Within PBEsol, monoclinic (P21/c) ZrO2 with Sc on 12.5% of the cation sites and compensating vacancies on 3.12% of the O sites (clamped to the polar phase's (111) plane at +2% biaxial strain, in its own lowest orientation, one quasi-random Zr28Sc4O62 cell) (remark: not checked against measurements) is found to have a mean static permittivity (at fixed strain) of 21.4, a static permittivity normal to the film (at fixed strain, with its long axis at about 55° to the film's normal, its twofold axis at about 55° to the film's normal and the normal within its obtuse angle) of 22.5, a mean optical permittivity of 5.34, a lowest principal static permittivity (at fixed strain) of 18.4, a middle principal static permittivity (at fixed strain) of 22.8 and a highest principal static permittivity (at fixed strain) of 23.0.

an intermediate of the gas-phase ligand exchange TaHF4 + BH3 → TaH2F3 + BH2F (singlet, with both the old and the new bonds) was studied in PW6B95-D3(BJ)//ωB97X-D3(BJ) (remark: not checked against measurements), where its enthalpy at 298 K relative to the separated reactants equals -67.0 kJ/mol.